Ca2Pt6Pd2P (space group Cm) / HSE12s / electronic density of states near the Fermi level (within about 0.4 eV): 0.362 states/eV per atom